Simulation summary

When monoclinic SrCu2Sn2 in No. 12 is calculated with DFT-r2SCAN, the Fermi velocity vF (rms) is 0.75 ×10⁶ m/s, the ω_log is 11 meV, the ħω̄_2 is 13 meV, the λ⟨ω²⟩ is 63 meV², the phonon energy ħω where cumulative λ(ω) reaches λ/2 is 11 meV and the high-energy cut-off of the phonon spectrum is 26 meV.
When orthorhombic SrMg2Pt in No. 63 is calculated with DFT-r2SCAN, the Fermi velocity vF (rms) is 0.52 ×10⁶ m/s, the ω_log is 11 meV, the ħω̄_2 is 16 meV, the λ⟨ω²⟩ is 100 meV², the phonon energy ħω where cumulative λ(ω) reaches λ/2 is 10 meV and the high-energy cut-off of the phonon spectrum is 35 meV.
We ran PBEsol + spin-orbit coupling on LaPtIn in P-62m and found that its Fermi velocity vF (rms) is 0.34 ×10⁶ m/s, its ω_log is 10 meV, its ħω̄_2 is 12 meV, its λ⟨ω²⟩ is 60 meV², its phonon energy ħω where cumulative λ(ω) reaches λ/2 is 10 meV and its high-energy cut-off of the phonon spectrum is 21 meV.
We ran DFT-r2SCAN on rhombohedral Sn4As3 in No. 166 and found that its Fermi velocity vF (rms) is 0.91 ×10⁶ m/s, its ω_log is 11 meV, its ħω̄_2 is 14 meV, its λ⟨ω²⟩ is 89 meV², its phonon energy ħω where cumulative λ(ω) reaches λ/2 is 12 meV and its high-energy cut-off of the phonon spectrum is 21 meV.
When BiCu3Se4 in I-42m is calculated with DFT-r2SCAN, the Fermi velocity vF (rms) is 0.34 ×10⁶ m/s, the ω_log is 8.8 meV, the ħω̄_2 is 13 meV, the λ⟨ω²⟩ is 70 meV², the phonon energy ħω where cumulative λ(ω) reaches λ/2 is 7.8 meV and the high-energy cut-off of the phonon spectrum is 26 meV.
When rock salt ZrC is calculated with DFT-r2SCAN, the Fermi velocity vF (rms) is 0.63 ×10⁶ m/s, the D(EF) including both spins is 0.13 per eV per atom, the dimensionless electron–phonon coupling (EPC) strength λ is 0.19, the transport electron-phonon coupling constant is 0.22 and the λtr-weighted median phonon energy is 54 meV.
We ran DFT-r2SCAN on cubic Ba3Ir4Sn4 in No. 217 and found that its Fermi velocity vF (rms) is 0.31 ×10⁶ m/s, its ω_log is 11 meV, its ħω̄_2 is 13 meV, its λ⟨ω²⟩ is 78 meV², its phonon energy ħω where cumulative λ(ω) reaches λ/2 is 11 meV and its high-energy cut-off of the phonon spectrum is 26 meV.
When tetragonal ZrRhIn5 in No. 123 is calculated with DFT-r2SCAN, the Fermi velocity vF (rms) is 0.77 ×10⁶ m/s, the ω_log is 11 meV, the ħω̄_2 is 13 meV, the λ⟨ω²⟩ is 74 meV², the phonon energy ħω where cumulative λ(ω) reaches λ/2 is 11 meV and the high-energy cut-off of the phonon spectrum is 26 meV.
We ran DFT-r2SCAN on BaCu13 in Fm-3c and found that its Fermi velocity vF (rms) is 0.64 ×10⁶ m/s, its D(EF) including both spins is 0.36 per eV per atom, its transport electron-phonon coupling constant is 0.19, its λtr-weighted median phonon energy is 17 meV and its phonon energy at which the cumulative resistivity at 77 K reaches 50% of its total is 14 meV.
We ran DFT-r2SCAN on tetragonal Y2CoGa8 in No. 123 and found that its Fermi velocity vF (rms) is 0.73 ×10⁶ m/s, its ω_log is 13 meV, its ħω̄_2 is 16 meV, its λ⟨ω²⟩ is 120 meV², its phonon energy ħω where cumulative λ(ω) reaches λ/2 is 12 meV and its high-energy cut-off of the phonon spectrum is 32 meV.
We ran DFT-r2SCAN on cubic Co7NiSi16 in No. 225 and found that its Fermi velocity vF (rms) is 0.78 ×10⁶ m/s, its D(EF) including both spins is 0.28 per eV per atom, its dimensionless electron–phonon coupling (EPC) strength λ is 0.33, its transport electron-phonon coupling constant is 0.32, its λtr-weighted median phonon energy is 34 meV and its phonon energy at which the cumulative resistivity at 77 K reaches 50% of its total is 19 meV.
When cubic ScRhSb in No. 216 is calculated with PBEsol + spin-orbit coupling, the Fermi velocity vF (rms) is 0.39 ×10⁶ m/s, the ω_log is 16 meV, the ħω̄_2 is 19 meV, the λ⟨ω²⟩ is 150 meV², the phonon energy ħω where cumulative λ(ω) reaches λ/2 is 18 meV and the high-energy cut-off of the phonon spectrum is 30 meV.
When hexagonal Pt2SnSi2 in No. 194 is calculated with DFT-r2SCAN, the Fermi velocity vF (rms) is 0.98 ×10⁶ m/s, the ω_log is 13 meV, the ħω̄_2 is 21 meV, the λ⟨ω²⟩ is 180 meV², the phonon energy ħω where cumulative λ(ω) reaches λ/2 is 10 meV and the high-energy cut-off of the phonon spectrum is 46 meV.
We ran DFT-r2SCAN on orthorhombic Tb2Ni2Al in No. 71 and found that its Fermi velocity vF (rms) is 0.44 ×10⁶ m/s, its ω_log is 13 meV, its ħω̄_2 is 16 meV, its λ⟨ω²⟩ is 100 meV², its phonon energy ħω where cumulative λ(ω) reaches λ/2 is 14 meV and its high-energy cut-off of the phonon spectrum is 37 meV.
We ran DFT-r2SCAN on CaZn in Cmcm and found that its Fermi velocity vF (rms) is 0.59 ×10⁶ m/s, its ω_log is 11 meV, its ħω̄_2 is 14 meV, its λ⟨ω²⟩ is 75 meV², its phonon energy ħω where cumulative λ(ω) reaches λ/2 is 12 meV and its high-energy cut-off of the phonon spectrum is 23 meV.
We ran PBEsol + spin-orbit coupling on Zr5AlSn3 in P63/mcm and found that its Fermi velocity vF (rms) is 0.29 ×10⁶ m/s, its ω_log is 14 meV, its ħω̄_2 is 17 meV, its λ⟨ω²⟩ is 130 meV², its phonon energy ħω where cumulative λ(ω) reaches λ/2 is 14 meV and its high-energy cut-off of the phonon spectrum is 43 meV.
When cubic Mg4Rh7P6 in No. 229 is calculated with DFT-r2SCAN, the Fermi velocity vF (rms) is 0.32 ×10⁶ m/s, the ω_log is 22 meV, the ħω̄_2 is 27 meV, the λ⟨ω²⟩ is 260 meV², the phonon energy ħω where cumulative λ(ω) reaches λ/2 is 22 meV and the high-energy cut-off of the phonon spectrum is 48 meV.
When tetragonal YRh2GeSi in No. 107 is calculated with DFT-r2SCAN, the Fermi velocity vF (rms) is 0.47 ×10⁶ m/s, the ω_log is 20 meV, the ħω̄_2 is 26 meV, the λ⟨ω²⟩ is 240 meV², the phonon energy ħω where cumulative λ(ω) reaches λ/2 is 18 meV and the high-energy cut-off of the phonon spectrum is 49 meV.
When tetragonal BaCuIn2Sn in No. 107 is calculated with DFT-r2SCAN, the Fermi velocity vF (rms) is 0.75 ×10⁶ m/s, the ω_log is 9.9 meV, the ħω̄_2 is 12 meV, the λ⟨ω²⟩ is 54 meV², the phonon energy ħω where cumulative λ(ω) reaches λ/2 is 10 meV and the high-energy cut-off of the phonon spectrum is 21 meV.
When Sc4Se3S2 in C2/m is calculated with DFT-r2SCAN, the Fermi velocity vF (rms) is 0.45 ×10⁶ m/s, the ω_log is 19 meV, the ħω̄_2 is 22 meV, the λ⟨ω²⟩ is 190 meV², the phonon energy ħω where cumulative λ(ω) reaches λ/2 is 19 meV and the high-energy cut-off of the phonon spectrum is 42 meV.
When Y2RuIrIn in Imm2 is calculated with PBEsol + spin-orbit coupling, the Fermi velocity vF (rms) is 0.35 ×10⁶ m/s, the ω_log is 13 meV, the ħω̄_2 is 15 meV, the λ⟨ω²⟩ is 99 meV², the phonon energy ħω where cumulative λ(ω) reaches λ/2 is 14 meV and the high-energy cut-off of the phonon spectrum is 27 meV.
When orthorhombic SrAg2InGa in No. 44 is calculated with DFT-r2SCAN, the Fermi velocity vF (rms) is 0.81 ×10⁶ m/s, the ω_log is 8.0 meV, the ħω̄_2 is 11 meV, the λ⟨ω²⟩ is 50 meV², the phonon energy ħω where cumulative λ(ω) reaches λ/2 is 7.8 meV and the high-energy cut-off of the phonon spectrum is 24 meV.
When tetragonal ThRhSi3 in No. 107 is calculated with PBEsol + spin-orbit coupling, the Fermi velocity vF (rms) is 0.54 ×10⁶ m/s, the ω_log is 19 meV, the ħω̄_2 is 26 meV, the λ⟨ω²⟩ is 240 meV², the phonon energy ħω where cumulative λ(ω) reaches λ/2 is 18 meV and the high-energy cut-off of the phonon spectrum is 52 meV.
When Sr2Ir in Fm-3m is calculated with DFT-r2SCAN, the Fermi velocity vF (rms) is 0.37 ×10⁶ m/s, the ω_log is 7.7 meV, the ħω̄_2 is 9.6 meV, the λ⟨ω²⟩ is 41 meV², the phonon energy ħω where cumulative λ(ω) reaches λ/2 is 7.6 meV and the high-energy cut-off of the phonon spectrum is 20 meV.